| crystal | space group | case | theory | remark | result |
|---|---|---|---|---|---|
| W2MoAl8 | C2/m | In substituting for Al (next to 7 Al and 5 W), 1 in 24 | r2SCAN+SOC | doubtful: the average over energy may be far from the value at the Fermi level itself, and can even change the other way | mean density of states in a window of roughly ±0.4 eV centred on E_F 0.189 states/eV per atom |
| tantalum disulphide (TaS2) | R-3m, No. 166 | substitutional bromine on the sulfur site (Br_S) (site 2 of 2), substitution level 1/16 | rVV10 | - | substitutional energy 0.2 eV |